Computed values

Calculations on pseudomorphic Pt on W(110) (2 monolayers) with r2SCAN+rVV10 yield a Φ of 5.75 eV, a shortest interfacial bond length to substrate W of 2.68 Å, a net Bader charge per atom of the first layer of -0.35 e, an abs(ms) per atom in the topmost layer, Hirshfeld partitioning of 0.00 Bohr magnetons and a top-layer εd relative to EF of -2.02 eV.

Calculations on the gas-phase ligand exchange Cu(iPr-amd) + Al(CH3)2Cl → CuCl + Al(iPr-amd)(CH3)2 (iPr-amd: N,N'-diisopropylacetamidinate) with ωB97M-V//ωB97X-D3(BJ) (remark: not checked against measurements) yield an enthalpy of reaction at 298 K of -97.4 kJ/mol, a reaction Gibbs energy ΔrG at 100 °C and 1 bar of -85.4 kJ/mol, a reaction Gibbs energy ΔrG at 200 °C and 1 bar of -82.3 kJ/mol, a reaction Gibbs energy ΔrG at 300 °C and 1 bar of -79.2 kJ/mol and a reaction Gibbs energy ΔrG at 400 °C and 1 bar of -76.1 kJ/mol.